{"compound": "amorphous In-Ga-Zn oxide (In:Ga:Zn = 3:2:1)", "system": "O atom (bonded to 1 In, 1 Ga and 1 Zn at 1.82 to 2.31 Å), defect-free, quenched sample 5", "method": "r²SCAN", "remark": "such values missed their lab check; a learned potential made the glass", "¹⁷O quadrupole coupling constant (C_Q) [MHz]": 4.06, "asymmetry ηQ of the quadrupole coupling tensor": 0.83}
{"compound": "zincblende zinc(II) sulfide", "system": "tin atom occupying a zinc lattice site, charge +2, atom: Zn with 4 S at 2.30 to 2.44 Å, 3.9 Å from the defect", "method": "PBEsol ΔSCF on r2SCAN geometries", "remark": "such values missed their lab check, which had only other elements", "Zn 2p XPS chemical shift relative to the defect-free host [eV]": 0.81}
{"compound": "Q³ α-cristobalite SiO₂(101) surface (4.9 SiOH nm⁻²)", "system": "band of the Si-O stretch of OH bonded to Hf and Si (one mode per cell) at the reacting site after the step O-HfCl3* + O → O-HfOCl2* + Cl (earlier: HfCl4 binds at O-H and loses Cl as HCl), 1.6 nm² cell", "method": "rev-vdW-DF2", "remark": "the product may have lower forms", "average length of the bonds undergoing the stretching vibration [Å]": 1.699}
{"compound": "the reaction Ru(cymene)(chd)* → Ru(cyclo[C(CH(CH2)(CH3))CHCHC(CH3)CHCH])(chd)* + H* on Ru(10-15) precovered with 0.6 cymene per nm²", "system": "1.69 nm² cell, chd: 1,3-cyclohexadiene, cymene: p-cymene", "method": "harmonic transition-state theory on RPBE//rev-vdW-DF2", "remark": "an adsorbate's ring lies on the surface, and has nearly left its metal; it may split as it lands; the search may have missed a lower arrangement of the layer; may be too fast, as any rise to the separated fragments isn't counted", "log₁₀ of the forward rate constant kf (s⁻¹) at 200 °C": 5.4, "log₁₀ of the forward rate constant kf (s⁻¹) at 300 °C": 6.7, "log₁₀ of the forward rate constant kf (s⁻¹) at 400 °C": 7.6}